Computed values

When a freestanding sheet of HAlSO is calculated with PET-OMat-S (machine-learned potential) (remark: doubtful: the cell and its end members may not have kept one structure), the energy of mixing from HAlO2 and HAlS2 as such sheets is -11.83 meV/atom.